Computed values

| formula | symmetry | system | theory | ionization potential (IP) [eV] |
|---|---|---|---|---|
| Y2CBr2 | #166 | nanosheet, number of layers: 2 | DFT-LDA | 5.89 |
| Al2MgGeN4(100) slab | #121 | 6.8 Å thick film | HSE06 hybrid DFT | 6.47 |
| Sb2Te3 | #164 | nanosheet, number of layers: 2 | DFT-LDA | 5.06 |
| Pb5S3Te2(010) slab | #166 | 8.7 Å thick film | DFT-LDA | 4.89 |
| PbHgO3(11-20) slab | #148 | 8.7 Å thick film | DFT (PBEsol) | 6.59 |
| NbBiO4(001) slab | #88 | 8.4 Å thick film | HSE12 | 8.17 |
| PbLi2O3(010) slab | #15 | 9.3 Å thick film | DFT-LDA | 5.64 |
| Zn2CdTe3(100) slab | #36 | 19.7 Å thick film | DFT-LDA | 5.43 |